Simulation summary

Task: estimate the ωB97X-D3(BJ) result for the transition state of the gas-phase reaction SiCl3(CH2CH2CH3) + HOSiH2OSiH2OH → SiCl2(CH2CH2CH3)(OSiH2OSiH2OH) + HCl (singlet path; path: proton relay through the neighboring OH; second reactant: a molecular model of a pair of neighbouring silanols; surface modeled: silica).
Answer: Si-Cl distance (breaking bond) 2.53 Å, Si-Cl Mayer bond order (breaking bond) 0.53, H-O distance (shorter breaking bond) 1.02 Å, H-O Mayer bond order (shorter breaking bond) 0.77, H-O distance (longer breaking bond) 1.28 Å and H-O Mayer bond order (longer breaking bond) 0.35